Computed values

low-density a-InGaZnO4 model with ρ = 4.75 g·cm⁻³, O atom (neighbours Ga at 1.85 Å (which has 4 O), Zn at 1.94 Å (4 O), In at 2.17 Å (5 O), In at 2.31 Å (5 O)), no defects, quench #4, broadening = 1 eV, energy calibrated to expt. ZnO peak | r2SCAN with half a core hole (remark: not checked against measurements; a learned potential made the glass) | peak cross-section of the O K-edge absorption (1st of 2 peaks): 0.94 Mb | peak cross-section of the O K-edge absorption (2nd of 2 peaks): 1.48 Mb